Simulation summary

crystal	symmetry	case	functional	result
Si4CGe3	Amm2	neutral C-on-Si antisite (next to 4 Ge), 32-atom cell	LDA	DOS near E_F (about ±0.4 eV) 0.108 states/eV per atom
NaLiAg2In4S8	C2	-	PBEsol	enthalpy of formation -0.7 eV atom⁻¹
Ag3NbS4	P-43m	-	PBE	computed E_g 1.7 eV
ordered Zr0.5Ti0.5C	R-3m	neutral Ti antisite on the Zr site (TiZr), 28-atom supercell, elemental reference states	SevenNet-0 (machine-learned potential)	energy of formation -0.1 eV